Nd2Cu2Cd (Immm, No. 71) by PET-OMat-S (machine-learned potential) -> lowest zone-center optical phonon frequency (negative if imaginary) 80.58 cm^-1
RuIr3Ni4Ge4 (P3m1, No. 156) by PET-OMat-S (machine-learned potential) -> lowest zone-center optical phonon frequency (negative if imaginary) 36.10 cm^-1
InAl2B2BiSb4 (Imm2) by MACE-MPA-0 (machine-learned potential) -> lowest zone-center optical phonon frequency (negative if imaginary) 21.66 cm^-1
Nb6W5Ni (Immm, No. 71) by DFT-PBEsol -> lowest zone-center optical phonon frequency (negative if imaginary) 115.3 cm^-1
Co3Au7 (C2/m, No. 12) by MACE-MPA-0 (machine-learned potential) -> lowest zone-center optical phonon frequency (negative if imaginary) 45.89 cm^-1
CrFe3S6 (R-3) by MACE-MPA-0 (machine-learned potential) -> lowest zone-center optical phonon frequency (negative if imaginary) 61.11 cm^-1
C5H12Se4 (I-4, No. 82) by rVV10 -> lowest zone-center optical phonon frequency (negative if imaginary) 39.56 cm^-1
CoPt3 (P4/mmm, No. 123) by EAM (force field) -> lowest zone-center optical phonon frequency (negative if imaginary) 79.01 cm^-1
PuPd3C (Pm-3m, No. 221) by DFT (LDA) -> lowest zone-center optical phonon frequency (negative if imaginary) -61.27 cm^-1
CdHg3Zn3Se7 (R3m, No. 160) by PET-MAD-S 1.6 (machine-learned potential) -> lowest zone-center optical phonon frequency (negative if imaginary) 16.96 cm^-1
NaLiHgTe2 (I-4m2, No. 119) by DFT (LDA) -> lowest zone-center optical phonon frequency (negative if imaginary) 32.60 cm^-1
Li7In (P-1, No. 2) by hybrid DFT (HSE06) -> lowest zone-center optical phonon frequency (negative if imaginary) 85.00 cm^-1